Compound; Space group; Case; Method; Remark; Result
calcium silver phosphide (CaAg4P2); P42/mnm, No. 136; point defect V_Ag^×, calculated in a cell of 28 atoms; r2SCAN meta-GGA; -; density of states within about 0.4 eV of the Fermi energy 0.172 states/eV per atom
Mg8YZn4; I4/mmm; Cd substituting for Mg (14-fold site), 1 in 32; DFT-LDA; -; density of states within about 0.4 eV of the Fermi energy 0.327 states/eV per atom
LaRh6SbSi3; P-6m2, No. 187; -; r2SCAN+SOC; -; density of states within about 0.4 eV of the Fermi energy 0.396 states/eV per atom
PtAuAl4; P4/mmm; neutral Al vacancy, 24-atom cell; DFT (PBEsol); -; density of states within about 0.4 eV of the Fermi energy 0.347 states/eV per atom
LaNi3Cu2; P6/mmm; neutral La interstitial, 36-atom cell; TM; -; density of states within about 0.4 eV of the Fermi energy 0.602 states/eV per atom
Ca5Ir2Bi; Fmmm; neutral Ir-on-Ca antisite (14-fold site), 32-atom cell; DFT (PBEsol); -; density of states within about 0.4 eV of the Fermi energy 0.519 states/eV per atom
Ta-Pt compound Ta3Pt; Pm-3n, No. 223; point defect Pd_Pt, 1 of 8 replaced; HSE06 hybrid DFT; -; density of states within about 0.4 eV of the Fermi energy 0.805 states/eV per atom
zirconium titanium carbide (Zr2TiC3); I4/mmm, No. 139; point defect H_i^×, calculated in a cell of 30 atoms; r2SCAN+SOC; -; density of states within about 0.4 eV of the Fermi energy 0.154 states/eV per atom
Nb-Au-Zn compound NbAu2Zn3; P4/mmm, No. 123; point defect V_Zn^× (next to 8 Au and 4 Zn), calculated in a cell of 24 atoms; r2SCAN-L; -; density of states within about 0.4 eV of the Fermi energy 0.434 states/eV per atom
BaPd2Bi3; R-3m; neutral H interstitial, 24-atom cell; DFT (PBEsol); -; density of states within about 0.4 eV of the Fermi energy 0.400 states/eV per atom
Sr-Cu-Ga-Al compound SrCuGa2Al; I-4m2, No. 119; point defect Au_Cu, 1 of 5 replaced; r2SCAN meta-GGA; -; density of states within about 0.4 eV of the Fermi energy 0.345 states/eV per atom
palladium indium antimonide (Pd6InSb); P-6m2, No. 187; point defect Sb_Pd^× (site 2 of 2), calculated in a cell of 24 atoms; BLYP; -; density of states within about 0.4 eV of the Fermi energy 0.461 states/eV per atom
Au-Ag-Zn compound AuAg14Zn; Amm2, No. 38; -; r2SCAN+D3(BJ)-ATM; -; density of states within about 0.4 eV of the Fermi energy 0.240 states/eV per atom
Hf-Ta-Ga compound HfTaGa; Ima2, No. 46; -; HSE06 hybrid DFT; -; density of states within about 0.4 eV of the Fermi energy 0.320 states/eV per atom
L12 CrPt3; Pm-3m; Re substituting for Cr, 1 in 8; OFR2; -; "density of states within about 0.4 eV of the Fermi energy 1.054 states/eV per atom; degree of spin polarisation around E_F 50.95 %; net spin magnetic moment per cell 21.66 Bohr magnetons; highest spin magnetic moment among all atomic sites 3.126 Bohr magnetons"
Mg-Au-Cu-Al compound Mg4AuCu2Al; C2/m, No. 12; -; r2SCAN meta-GGA; -; density of states within about 0.4 eV of the Fermi energy 0.274 states/eV per atom
Sr-Mg compound Sr3Mg2; P4/mbm, No. 127; -; DFT (PBEsol); -; density of states within about 0.4 eV of the Fermi energy 1.107 states/eV per atom
Mg-Ga compound Mg2Ga; P-62m, No. 189; point defect Ca_Mg (13-fold site), 1 of 18 replaced; HSE06 hybrid DFT; doubtful; density of states within about 0.4 eV of the Fermi energy 0.267 states/eV per atom
Y5AgZn2; Fmmm; -; DFT-LDA; -; density of states within about 0.4 eV of the Fermi energy 1.203 states/eV per atom
Mg-Fe-Rh-Al compound MgFeRh4Al2; P4/mmm, No. 123; point defect Ga_Al (site 1 of 2), 1 of 8 replaced; r2SCAN meta-GGA; -; "density of states within about 0.4 eV of the Fermi energy 0.210 states/eV per atom; degree of spin polarisation around E_F 3.97 %; net spin magnetic moment per cell 17.77 Bohr magnetons; highest spin magnetic moment among all atomic sites 3.428 Bohr magnetons"
ordered W0.375Mo0.625; P4mm, No. 99; -; r2SCAN meta-GGA; -; density of states within about 0.4 eV of the Fermi energy 0.545 states/eV per atom
Hf2TaS4Se2; P-3m1; Te substituting for S (site 1 of 2), 25% Te; r2SCAN+D3(BJ); -; density of states within about 0.4 eV of the Fermi energy 0.329 states/eV per atom
AsSi5Y8; I-4, No. 82; point defect V_Si^× (site 2 of 2), calculated in a cell of 28 atoms; HSE06 hybrid DFT; -; density of states within about 0.4 eV of the Fermi energy 0.622 states/eV per atom
NbSSe3W; Pmn21, No. 31; -; DFT-LDA; -; density of states within about 0.4 eV of the Fermi energy 0.447 states/eV per atom
Y-Zn-Al compound Y3Zn2Al7; C2/m, No. 12; point defect Lu_Y (16-fold site), 1 of 9 replaced; r2SCAN+SOC; -; density of states within about 0.4 eV of the Fermi energy 0.331 states/eV per atom
Mo-Cr-Ir compound Mo2CrIr5; Amm2, No. 38; -; HSEsol; -; density of states within about 0.4 eV of the Fermi energy 0.487 states/eV per atom
cobalt silicide (Co3Si); P63/mmc, No. 194; point defect Sb_Co, 1 of 18 replaced; HSE06 hybrid DFT; -; density of states within about 0.4 eV of the Fermi energy 0.419 states/eV per atom
platinum silver sulfide (Pt2AgS4); I41/amd, No. 141; point defect Te_S, 1 of 16 replaced; DFT-LDA; -; density of states within about 0.4 eV of the Fermi energy 0.489 states/eV per atom
Ge2PSc6Te3; C2/m, No. 12; -; r2SCAN meta-GGA; -; density of states within about 0.4 eV of the Fermi energy 0.271 states/eV per atom
CGeHf3N; P-3m1, No. 164; point defect As_Ge, 1 of 6 replaced; r2SCAN meta-GGA; -; density of states within about 0.4 eV of the Fermi energy 0.329 states/eV per atom
titanium molybdenum selenide (TiMo3Se8); Pmm2, No. 25; point defect As_Se (site 3 of 4), 1 of 16 replaced; rMS-RPBEl; -; density of states within about 0.4 eV of the Fermi energy 0.483 states/eV per atom
Co7Ge3Si3Zr4; R3m, No. 160; point defect Co_Zr^× (13-fold site), calculated in a cell of 34 atoms; DFT (PBEsol); -; "density of states within about 0.4 eV of the Fermi energy 0.530 states/eV per atom; degree of spin polarisation around E_F -5.09 %; net spin magnetic moment per cell 2.563 Bohr magnetons; highest spin magnetic moment among all atomic sites 1.379 Bohr magnetons"